crystal	case	theory	remark	thermodynamic threshold energy at 0 K [eV]
gas-phase ion-pair formation e⁻ + WCl5(OSiMe3) → WCl4(OSiMe3)⁺ + Cl⁻ + e⁻	-	PBE0-D3(BJ)//ωB97X-D3(BJ)	not checked against measurements	6.48
gas-phase ion-pair formation e⁻ + Ru(vtms)(CO)4 → Ru(vtms)(CO)3⁻ (rearranged) + CO⁺ + e⁻	vtms: vinyltrimethylsilane	ωB97M-V//ωB97X-D3(BJ)	not checked against measurements	13.82
gas-phase dissociative electron attachment e⁻ + TiH(NHMe)3 → Ti(NHMe)3⁻ + H	-	CCSD(T)//ωB97X-D3(BJ)	not checked against measurements; a ground state's spin is unsure	3.02
gas-phase dissociative ionization e⁻ + Ge(hmds)2 → Ge(hmds)⁺ + hmds + 2 e⁻	hmds: bis(trimethylsilyl)amido	ωB97M-V//ωB97X-D3(BJ)	not checked against measurements	9.23
gas-phase ion-pair formation e⁻ + S(OiPr)2 → S(OiPr)⁻ + OiPr⁺ (rearranged) + e⁻	-	ωB97M-V//ωB97X-D3(BJ)	not checked against measurements	6.70
gas-phase dissociative ionization e⁻ + Co(CO)2(NO)(SMe2) → Co(CO)2(NO)⁺ + Me2S + 2 e⁻	-	ωB97M-V//ωB97X-D3(BJ)	not checked against measurements; far from the other functionals; spin-contaminated	8.32
gas-phase dissociative electron attachment e⁻ + ZnMe(iBu) → Zn(iBu)⁻ + CH3	-	CCSD(T)//ωB97X-D3(BJ)	not checked against measurements	2.34
the gas-phase dissociative electron attachment e⁻ + As(iPr)3 → As(iPr)2 + iPr⁻	-	r2SCAN-D4//ωB97X-D3(BJ)	not checked against measurements	2.56